Computed values

Task: estimate the DFT-LDA result for Nb3MoCo12 in P4/mmm.
Answer: calculated band gap 0.00 eV

Q: What does GFN1-xTB (tight binding) give for AgCuCl₂ in P-4m2, no. 115 (at 2 GPa) (remark: doubtful: it relaxed to a cell whose proportions differ from the given one's by over 8%)?
A: The calculated band gap is 1.78 eV.

Q: What does GGA-PBEsol give for ordered Hf₀.₅Ti₀.₅N in Pmmn, no. 59 (+3% biaxial strain in the (001) plane)?
A: The calculated band gap is 0.00 eV.

Task: estimate the GGA-PBEsol result for SnCdO₂ in I4mm, no. 107 (on the lattice of MgSnO2).
Answer: calculated band gap 0.77 eV

Task: estimate the PBEsol+D3 result for CdMgGeSiO₆ in R3, no. 146 (-3% biaxial strain in the (0001) plane).
Answer: calculated band gap 3.42 eV

Task: estimate the PW91 result for indium orthotantalate in Cmmm, no. 65 (on the lattice of InVO4).
Answer: calculated band gap 2.63 eV

Task: estimate the GGA-PBE result for barium cadmium tantalate in P-3m1, no. 164 (+1.5% biaxial strain in the (0001) plane, other dimensions held).
Answer: calculated band gap 3.39 eV

Q: What does GGA-PBEsol give for Al₃Zr₄C₆ in P6₃/mmc, no. 194 (+1% uniaxial strain along [11-20])?
A: The calculated band gap is 0.00 eV.